DFT results

Formula; Symmetry; Case; Method; Remark; Result
ordered Al2Se2.5S0.5; Cm, No. 8; -; SCAN; doubtful: it includes the strain energy of another functional's geometry; formation energy -1.03 eV per atom
L21 Zr2TiAl; -; Sc dopant on a Zr site (Sc_Zr), 1/16 substitution; r2SCAN; -; "density of states within about 0.4 eV of the Fermi level 0.716 states/eV per atom; spin polarisation near the Fermi level -15.73 %; net spin moment of the cell 21.93 μB; largest spin moment on one atom 1.790 μB"
Pt3NiAl5; P3m1, No. 156; -; MGGAC; -; density of states within about 0.4 eV of the Fermi level 0.501 states/eV per atom
HfTaW2Si2; Fmm2, No. 42; (110) facet, 6.5 Å thick film; HSE06; -; work function 4.10 eV
ScGe2; C2/c; Hf substituting for Sc, 1 in 10; r2SCAN; -; density of states within about 0.4 eV of the Fermi level 0.357 states/eV per atom
W2Mo8Cr; C2/m, No. 12; (100) facet, 22.9 Å thick film; HSE06; -; computed band gap 0.00 eV
Ni3GeSi; P-6m2; (11-20) surface, 7.6 Å film; r2SCAN; -; work function 4.93 eV
Hg2Zn3Se4Te; Imm2, No. 44; -; MACE-MPA-0 (machine-learned potential); -; bulk modulus 47 GPa